Computed values

Formula & Space group & Theory & Remark & m$_h$* (harmonic average over directions) [mₑ] \\
\hline
La2O3 & Pbcn & r2SCAN meta-GGA & doubtful & 1.873 \\
SnWO$_5$ & #6 & r2SCAN meta-GGA & doubtful & 2.091 \\